{"formula": "perovskite-type CaTiO3", "case": "(001) film clamped to the lattice of SrVO3, space group P21/m, pseudocubic axes a ≤ b, single domain at 0 K and fixed strain", "xc": "DFT-PBEsol", "remark": "the same calculation in r2SCAN+rVV10 missed its lab check; its symmetry isn't settled; r2SCAN+rVV10 overestimates undoped CaTiO3's permittivity", "permittivity between fields of ±1 MV/cm (normal to the film)": 198, "polarization induced by 1 MV/cm (normal to the film) [μC/cm²]": 17.41, "energy density stored at 1 MV/cm (normal to the film) [J/cm³]": 5.49}
{"formula": "amorphous In-Zn oxide (In:Zn = 1:2)", "case": "Zn atom (bonded to 4 O at 1.91 to 2.05 Å), defect-free, quenched sample 2", "xc": "HSE06 on r²SCAN geometries", "remark": "such values missed their lab check; a learned potential made the glass", "quadrupole coupling C_Q of ⁶⁷Zn [MHz]": 40.0}
{"formula": "isolated neutral Rh–Pb diatomic system", "case": "lowest state found, head-on (180° c.m. scattering), c.m. energies", "xc": "scalar-relativistic r²SCAN", "remark": "not checked against measurements", "distance of closest approach (at 1000 eV) [Å]": 0.754, "distance of closest approach (at 3000 eV) [Å]": 0.554}
{"formula": "N2H4* → NH2NH* + H* on Rh(111) precovered with 6.0 Cl/nm²", "case": "surface cell area 1.01 nm²", "xc": "optB88-vdW//rev-vdW-DF2", "remark": "the same calculation in rev-vdW-DF2 missed its lab check on clean surfaces' barriers", "activation barrier from the adsorbed reactant [eV]": 1.29, "reverse activation barrier from the separately adsorbed products [eV]": 0.95, "energy of the transition state less that on the clean surface, both relative to the gas [eV]": 0.12}
{"formula": "reaction Mo((CH3)3CN)2(N(CH3)2)2* → Mo((CH3)3CN)2(CH3NCH2)(N(CH3)2)* + H* on Mo(321)", "xc": "harmonic transition-state theory on optB88-vdW//rev-vdW-DF2", "remark": "the same calculation in rev-vdW-DF2 missed its lab check on barriers; only an estimate, as no saddle converged; further bonds break past the saddle", "log10 of the forward rate constant in s⁻¹ (200 °C)": 7.5, "log10 of the forward rate constant in s⁻¹ (300 °C)": 8.3, "log10 of the forward rate constant in s⁻¹ (400 °C)": 8.9, "log10 of the backward rate constant in s⁻¹ (300 °C, per site at unit coverages)": -3.7, "log10 of the reaction probability per collision from the gas (300 °C)": 0.0}
{"formula": "wurtzite-type Al0.83Sc0.17N with indium substituted on 16.7% of the cation sites", "case": "σ = 0, single SQS configuration, Al32Sc8In8N48", "xc": "r²SCAN+rVV10", "mean Bader charge of Al [e]": 2.49, "mean Bader charge of In [e]": 1.53, "mean Bader charge of Sc [e]": 1.90, "mean Bader charge of N [e]": -2.23}
{"formula": "single Cu adatom on α-cristobalite SiO2(101) with 4.9 Si-CH3 per nm²", "case": "prior to any reaction with the substrate", "xc": "DFT-PBEsol", "remark": "the same calculation in r2SCAN+rVV10 missed its lab check", "binding energy against the free atom (positive if bound) [eV]": 0.35}
{"formula": "added In atom in a-Si3N4", "case": "q = +1, cell-to-cell mean", "xc": "DFT-r2SCAN", "remark": "a learned potential made the glass; charge or spin leaves the guest in some cells", "Bader charge of In (at the transition state of migration) [e]": 1.36, "net spin moment (at the transition state of migration) [μB]": 0, "distance from In to its nearest atom (at the transition state of migration) [Å]": 2.04, "strain energy of the glass (at the transition state of migration) [eV]": 7.39}
{"formula": "gas-phase dissociation IrCp(PMe3) → Ir(PMe3) + Cp", "xc": "PBE0-D3(BJ)//ωB97X-D3(BJ)", "remark": "not checked against measurements", "bond dissociation energy at 0 K [eV]": 3.18}
{"formula": "Ta", "sg": "Im-3m, #229", "case": "randomly distributed substitutional Si on Ta sites, 12.0 defects per 100 lattice sites", "xc": "DFT-PBEsol", "root-mean-square displacement of the atoms from their lattice sites [Å]": 0.15, "largest principal strain against the perfect crystal at equal volume (in any cell, uncertain by up to 2 points) [%]": 0.8}
{"formula": "gaseous GeMe(NH2)2", "case": "name: diamido(methyl)germanium", "xc": "ωB97X-D3(BJ)", "Ge-C distance [Å]": 1.967, "Ge-N distance (center to ligand) [Å]": 1.851, "smallest C-Ge-N angle [degrees]": 106, "largest C-Ge-N angle [degrees]": 109, "N-Ge-N angle [degrees]": 103}
{"formula": "gaseous CHF=CH", "case": "name: 2-fluorovinyl radical", "xc": "r²SCAN-D4//ωB97X-D3(BJ)", "remark": "not checked against measurements", "vertical ionization energy [eV]": 10.52, "adiabatic ionization energy (the cation is rearranged) [eV]": 8.72, "vertical electron affinity [eV]": 0.76, "anion vertical detachment energy [eV]": 1.99}
{"formula": "amorphous In-Ga-Zn oxide (In:Ga:Zn = 2:1:3)", "case": "Zn atom (bonded to 4 O at 1.92 to 2.03 Å), defect-free, quenched sample 2", "xc": "HSE06 on r²SCAN geometries", "remark": "such values missed their lab check; a learned potential made the glass", "quadrupole coupling C_Q of ⁶⁷Zn [MHz]": 14.5}
{"formula": "dissociation of SiH2OCH(CH2N(CH3)2)(CH3)* into SiHOCH(CH2N(CH3)2)(CH3)* and H* on Ni(111)", "xc": "optB88-vdW//rev-vdW-DF2", "remark": "the same calculation in rev-vdW-DF2 missed its lab check", "activation barrier from the adsorbed reactant [eV]": 0.05}
{"formula": "bare C54-phase TiSi2(001)", "case": "surface Si atom (bonded to 2 Si and 3 Ti, and to C of the adsorbate; 0.1 Å above the adsorbate-free surface's top heavy atom) beside intact adsorbed CO, θ = 0.64 nm⁻²", "xc": "RPBE ΔSCF on r²SCAN+rVV10 geometries", "remark": "its lab check passed, but had no case like this; the thin slab distorts; the surface is metastable, as it has a lower form", "core-level Si 2p3/2 binding energy (from the Fermi level, calibrated to one measured line) [eV]": 99.36, "core-level Si 2p3/2 binding-energy shift (relative to the substrate's own line) [eV]": 0.28}
{"formula": "gaseous InHFCl⁺", "case": "doublet, cation of: chlorofluorohydridoindium", "xc": "ωB97X-D3(BJ)", "Hirshfeld spin population on the F atom": 0.02, "Hirshfeld spin population on the Cl atom": 0.97}